Computed values

Compound; Space group; Case; Method; Remark; Result
Ga1 P1 Si1 Sr2; P21/m; -; r²SCAN+rVV10; -; "mean on site force constant (Sr) 71 N/m; mean on site force constant (Ga) 125 N/m; mean on site force constant (Si) 87 N/m; mean on site force constant (P) 130 N/m"
Cr3 O24 P6 Ti4; P-1; -; r²SCAN+U and HSE06; -; "electronic permittivity 3.21; ionic permittivity 5.44; refractive index 1.79; birefringence 0.050; reflectance below the gap 0.081; electronic polarisability 43.5 Å³ per formula unit"
O6 Sn1 Te1 Zn1; P321; 600 K; r2SCAN meta-GGA; -; "cubic forces at classical thermal displacements percent of harmonic 18; four phonon percent of heat carrying phonons scattering 13; tunnelling percent of conductivity 21"
Ba3 P3 Sn1; P21/c; valence-band holes; r²SCAN + spin-orbit coupling; The undoped crystal's own electrons and holes change the coefficient by 10 μV/K or more up to 10¹⁸ per cm³ at 900 K, and the second set's often at heavier doping and lower temperature too. Those values hang on the gap, and on giving electrons and holes the same relaxation time. r2SCAN usually makes a gap too narrow. HSE06 gives these bands a gap of 1.37 eV; "highest power factor over relaxation time (300 K) 7.8 ×10¹⁰ W/(m K² s); highest power factor over relaxation time (600 K) 16 ×10¹⁰ W/(m K² s); highest power factor over relaxation time (900 K) 20 ×10¹⁰ W/(m K² s)"